First-principles data

[DFT-LDA] MoNbSe4 [Pmma] (remark: doubtful: it includes the strain energy of another functional's geometry): heat of formation = -0.80 eV per atom
[DFT (PBE)] Mg2AsI [P3m1] (remark: doubtful: it includes the strain energy of another functional's geometry): heat of formation = -0.78 eV per atom
[r2SCAN meta-GGA] SnGeSb2Te5 [Cm]: heat of formation = -0.09 eV per atom
[PBE+D3(BJ)] BrPZn2 [P3m1]: heat of formation = -0.40 eV per atom
[r2SCAN meta-GGA] Na3As-type lithium phosphide (remark: doubtful: it includes the strain energy of another functional's geometry): heat of formation = -0.79 eV per atom
[DFT (PBEsol)] Cu4Ni [R-3m]: heat of formation = 0.00 eV per atom
[PBE+rVV10L] Hf3Sb [P63/mmc] (remark: doubtful: it includes the strain energy of another functional's geometry): heat of formation = -0.24 eV per atom
[optB88-vdW] Cd4PbSe5 [Imm2] (remark: doubtful: it includes the strain energy of another functional's geometry): heat of formation = -0.54 eV per atom
[rVV10] MgSiTe3 [R3m], 2D form, 1 monolayer: heat of formation = -0.09 eV per atom
[WC] ordered Ba0.5Sr0.5Si2 [I-4m2] (remark: doubtful: it includes the strain energy of another functional's geometry): heat of formation = -0.48 eV per atom
[r2SCAN meta-GGA] CoRuSi4 [C2/m] (remark: doubtful: it includes the strain energy of another functional's geometry): heat of formation = -0.40 eV per atom
[r²SCAN+rVV10] C3Hf4N [Pm-3m] (remark: doubtful: it includes the strain energy of another functional's geometry): heat of formation = -1.47 eV per atom
[BLYP] C5NNb3Ta3 [C2] (remark: doubtful: it includes the strain energy of another functional's geometry): heat of formation = -0.43 eV per atom
[PET-OMat-S (machine-learned potential)] CaIn4La3 [I4mm]: heat of formation = -0.53 eV per atom
[DFT (PBE)] MgPbSeTe [R3m]: heat of formation = -0.72 eV per atom
[DFT (PBE)] Al4Bi3SbW4 [Imm2]: heat of formation = 0.40 eV per atom
[DFT (PBEsol)] C3NbTa2 [Immm]: heat of formation = -0.67 eV per atom
[r2SCAN meta-GGA] rock-salt calcium oxide (remark: doubtful: it includes the strain energy of another functional's geometry): heat of formation = -3.24 eV per atom; vs measured: formation enthalpy -635.1 kJ/mol (cubic, 298 K)
[MACE-MPA-0 (machine-learned potential)] KPd2O3 [R-3m]: heat of formation = -0.92 eV per atom
[DFT-LDA] ordered In0.5Al0.5N [R3m] (remark: doubtful: it includes the strain energy of another functional's geometry): heat of formation = -0.80 eV per atom
[SevenNet-0 (machine-learned potential)] Al3AsGa5N3Sb4 [P3m1]: heat of formation = -0.06 eV per atom
[DFT-LDA] tetragonal lanthanum dicarbide [I4/mmm]: heat of formation = -0.04 eV per atom; vs measured: formation enthalpy -17 kcal/mol (298 K)
[PBE+D3(BJ)] La2TeI2 [R-3m], sheet, 1 layer: heat of formation = -1.64 eV per atom
[DFT (PBEsol)] C4Ta4TiV [C2/m]: heat of formation = -0.69 eV per atom